Calculated properties

| Compound | Space group | System | Method | Remark | Result |
|---|---|---|---|---|---|
| nickel monoaluminide | No. 221 | stretched equally in all directions within (100), thickness unconstrained | RPBE | past the first instability in r2SCAN | mean in-plane true stress σ_∥ (biaxial ε = 8%) 12.8 GPa; mean in-plane true stress σ_∥ (biaxial ε = 10%) 15.7 GPa; mean in-plane true stress σ_∥ (biaxial ε = 12%) 18.3 GPa; mean in-plane true stress σ_∥ (biaxial ε = 14%) 20.5 GPa; mean in-plane true stress σ_∥ (biaxial ε = 16%) 22.3 GPa; mean in-plane true stress σ_∥ (biaxial ε = 18%) 23.6 GPa |
| tantalum metal | No. 229 | stretched equally in all directions within (111), thickness unconstrained | r²SCAN | - | mean in-plane true stress σ_∥ (biaxial ε = 0.8%) 2.25 GPa; mean in-plane true stress σ_∥ (biaxial ε = 2%) 5.32 GPa; mean in-plane true stress σ_∥ (biaxial ε = 4%) 8.29 GPa; mean in-plane true stress σ_∥ (biaxial ε = 6%) 12.5 GPa |
| molybdenum | No. 229 | stretched equally in all directions within (111), thickness unconstrained | PBEsol | past the first instability in r2SCAN | mean in-plane true stress σ_∥ (biaxial ε = 18%) 40.4 GPa; mean in-plane true stress σ_∥ (biaxial ε = 20%) 40.6 GPa; mean in-plane true stress σ_∥ (biaxial ε = 22%) 40.6 GPa; mean in-plane true stress σ_∥ (biaxial ε = 24%) 40.0 GPa; mean in-plane true stress σ_∥ (biaxial ε = 26%) 39.2 GPa |
| LiNbO3 | R3c | LiNbO3-type structure, in biaxial tension in (10-10), equal strains in the plane, free along its normal | r²SCAN | - | mean in-plane true stress σ_∥ (biaxial ε = 6.9%) 10.2 GPa; mean in-plane true stress σ_∥ (biaxial ε = 8%) 10.1 GPa; mean in-plane true stress σ_∥ (biaxial ε = 10%) 9.01 GPa |